First-principles data

At the HSE06 at r²SCAN's lattice level, Mg on Ga's site next to N on P's site in zinc-blende GaP (F-43m) (charge -1, C3v symmetry) shows a ⟨d(N–Ga)⟩ (defect N, 3 neighbors, 64-site cell, 1 k-point) of 2.005 angstrom and a d(Mg–N) at the defect (64-atom host supercell, 1 k-point) of 2.115 angstrom.